When antisite boron on the nitrogen sublattice neighboring antisite boron on the nitrogen sublattice in h-BN (#194) (at the measured lattice, charge +1, spin 1/2, about Cs symmetry, nucleus: B with 2 N at 1.41 to 1.42 Å and 1 B at 1.62 Å, 1.62 Å from the atom with the most spin, mean of 2 alike) is calculated with HSE (remark: in a test radical the isotropic part was over 25% off the all-electron value), the isotropic ¹¹B hyperfine coupling a is -11.7 MHz and the axial ¹¹B hyperfine coupling b (A∥ = a + 2b) is -0.95 MHz.